r2SCAN predicts that a Rh3Se8(11-20) slab (R-3, no. 148) (terminated by a half-occupied layer of RhSe2, with Se beneath) has an outer atoms move out from slab middle (Se) of -0.12 Å and an outer atoms move out from slab middle (Rh) of -0.40 Å.

r2SCAN gives a SmKP4O12(110) slab (C2/c, no. 15) (O-terminated, with Sm beneath) an outer atoms move out from slab middle (O) of -0.27 Å.

r2SCAN predicts that an Al4Ga2PdY(102) slab (P4/mmm, no. 123) (Al-terminated, with Ga beneath) has an outer atoms move out from slab middle (Al) of -0.29 Å.

r2SCAN predicts that a Ta3GdO9(10-2) slab (P21/m, no. 11) (terminated by 2 O, with 2 O and O beneath) has an outer atoms move out from slab middle (O) of -0.07 Å.

r2SCAN+rVV10 gives a CeSb2(110) slab (Cmce, no. 64) (CeSb2-terminated, with CeSb2 beneath) an outer atoms move out from slab middle (Ce) of -0.22 Å.

r2SCAN gives a Ta3NiS6(10-10) slab (P6322, no. 182) (terminated by a half-occupied layer of Ta2S4, with NiTa2S4 beneath) an outer atoms move out from slab middle (Ta) of -0.32 Å.

r2SCAN gives a TiHfN(100) slab (Cmmm, no. 65) (Ti-terminated, with Hf2N2 beneath) an outer atoms move out from slab middle (Ti) of -0.14 Å.

r2SCAN+rVV10 gives the (11-20) surface of Cu3TaTe3Se (R3m) (ending in Te over half a plane of Cu and CuTaTeSe) an outer atoms move out from slab middle (Te) of 0.02 Å.

r2SCAN gives an AlCo2U2(110) slab (P4/mbm, no. 127) (terminated by a half-occupied layer of U2Co2, with Co beneath) an outer atoms move out from slab middle (U) of -0.27 Å and an outer atoms move out from slab middle (Co) of -0.08 Å.

r2SCAN gives an InZr(100) slab (P4/mmm, no. 123) (terminated by a half-occupied layer of In, with Zr beneath) an outer atoms move out from slab middle (In) of -0.09 Å.